harmonic transition-state theory on r2SCAN+rVV10//rev-vdW-DF2 run on N2H4* → 2 NH2* on acac-precovered Mo(110) (2.3 acac/nm²), 1.75 nm² cell, acac: acetylacetonate (remark: the same calculation in rev-vdW-DF2 missed its lab check on clean surfaces' barriers; the layer has a lower arrangement that the search missed; any barrier to entering the layer is left out) finished: log10 of the reaction probability per collision from the gas (300 °C, if the layer doesn't block it) = 0.0
HSE06 on r2SCAN+rVV10 geometries run on zinc blende Al0.75Sc0.25N co-doped with 8.33% Ca and 8.33% Hf on the cation sites, fully relaxed Al28Sc12Hf4Ca4N48 supercell, one special quasi-random structure (remark: this method missed its lab check) finished: calculated band gap (counting any defect levels) = 3.0 eV
r2SCAN+rVV10 run on 3C-SiC(001)-2×1, otherwise H-covered, band of the Si-H stretch of SiH bonded to two C and Si (one mode per cell) beside the reacting site before the step C2H2(g) → C2H2* (at the two atoms of one dimer (bare Si and bare Si)), cell area 1.5 nm² (remark: not checked against measurements) finished: infrared intensity (per cell, field normal to the surface) = 7.5 km/mol
HSE06-D3(BJ)//r2SCAN+rVV10 run on (0001) face of beta-Si3N4 carrying 6.0 NH2 and 6.0 NH groups per square nanometer, etch step (*N)2(*NH)Si(SH) + HF(g) + H2O(g) → (*N)2(*NH)SiF + H2O(g) + H2S(g) (HF replacing SH, with H2O as the proton's relay), 1.50 nm² surface cell (remark: not checked against measurements) finished: co-adsorption energy of both molecules before reaction (negative if bound) = -1.33 eV
r2SCAN+rVV10 run on hydroxylated monoclinic HfO2(-111), with 2.3 terminal OH and 2.3 bridging OH per nm², reaction O-H* + SiH2(NHtBu)2 → O-SiH2(NHtBu)* + tBuNH2 (first ligand exchange), 1.31 nm² supercell (remark: this method missed its lab check on barriers; the saddle may be that of another motion) finished: transition-state energy (relative to the separated reactants) = -1.02 eV, reverse barrier (from an intermediate) = 0.19 eV
ωB97M-V/SMD//B3LYP-D4 run on Si–O bond cleavage by H2O in the hafnium silicate cluster SiF3-OHf(OH)3 in aqueous solution, microsolvated by 3 additional waters, in pure water, associative channel (remark: this method missed its lab check; includes the metal's uptake of water; the metal may hold too few waters; forms with a further bridge, which can be much lower, were left out) finished: electronic energy of the third intermediate relative to the separated reactants (adduct) = -106.2 kJ/mol, electronic energy of the fourth transition state relative to the separated reactants (H transfer) = -96.6 kJ/mol, electronic energy of the fourth intermediate relative to the separated reactants (adduct) = -98.0 kJ/mol, electronic energy of the fifth transition state relative to the separated reactants (Si-O breaks) = -80.6 kJ/mol, electronic energy of the product complex relative to the separated reactants = -117.1 kJ/mol
HSE06 run on Hf on Si's site near the interface of HfO2 on Si(001), 1.3 Å into the Si from interface 2, the lower (001) face of Si against HfO2, at a site bonded to 4 Si (remark: one site in one model; a metastable level; includes a wider rearrangement of the stack; not converged with the cell's size; its depth differs with its charge; includes rebonding) finished: vertical level above valence band of Si (charge +2 to +1) = 1.35 eV, relaxation energy after the vertical transition (charge +2 to +1) = 0.21 eV, vertical level above valence band of Si (charge +1 to +2) = 0.59 eV, relaxation energy after the vertical transition (charge +1 to +2) = 0.54 eV, mass-weighted displacement ΔQ between the charge states (+2/+1) = 6.4 amu^½ Å
r2SCAN+rVV10 run on free-standing (101) slab of polar orthorhombic (Pca21) Hf0.5Zr0.5O2 with 8 cation layers, spontaneous polarization along c, Hf/Zr/Hf/Zr plane sequence, top and bottom surfaces each with 1 HF added per 37 Å² (remark: not checked against measurements; it may have no barrier to the lower form; only metastable) finished: mean bond length of F bound to 1 cation (at the polarization's negative face) = 1.92 Å, mean Bader charge of F bound to 1 cation (at the polarization's negative face) = -0.71 e, mean bond length of O bound to 3 cations (at the polarization's negative face) = 2.10 Å, mean Bader charge of O bound to 3 cations (at the polarization's negative face) = -1.31 e, mean bond length of OH bound to 1 cation (at the polarization's negative face) = 1.93 Å, mean Bader charge of OH bound to 1 cation (at the polarization's negative face) = -0.60 e
PBEsol + Landauer transport run on B at the Σ7 (111) twist grain boundary in fcc Cu, interstitial, 2.58 solute atoms per nm² (remark: the same calculation in r2SCAN missed its lab check on pure metals' clean boundaries; the solute changed the boundary's structure; may not be converged) finished: specific resistance added to the clean boundary's = 0.131 fΩ m², specific resistance = 0.237 fΩ m², mean electron reflection probability = 20.9 %, Landauer conductance per area = 0.8819 ×10¹⁵ S/m²
LAK on r2SCAN geometries run on amorphous In-Ga-Zn-O (In:Ga:Zn = 2:1:1), metal with a share of the trapped electrons at an O vacancy holding one H (charge -1; with two electrons trapped on metals) (remark: such values missed their lab check, which had only other elements; a learned potential made the glass; most sites may ionize in a larger cell; some sites aren't minima in HSE06; some sites include a lasting rearrangement of the glass; most sites are probably less stable than at charge +1) finished: size of the quadrupole coupling C_Q of ¹¹⁵In (mean over the 3 sites where it's bonded to 4 O and 1 H) = 239 MHz, size of the quadrupole coupling C_Q of ¹¹⁵In (mean over the 5 sites where it's bonded to 5 O) = 242 MHz
PBEsol on r2SCAN geometries run on an extra Ru atom in amorphous GeSe, charge 0, mean over cells' lowest sites (remark: not checked against measurements; a learned potential made the glass) finished: solution energy (against bulk Ru) = -0.46 eV, solution energy (against a free Ru atom) = -8.23 eV
r2SCAN run on wurtzite AlN with 8.33% In and 8.33% Gd on the cation sublattice, unstressed single-domain crystal, disorder represented by a single Al40In4Gd4N48 quasirandom cell (remark: not checked against measurements) finished: elastic constant C11 = 336 GPa, elastic constant C12 = 134 GPa, elastic constant C13 = 108 GPa, elastic constant C33 = 328 GPa, elastic constant C44 = 97 GPa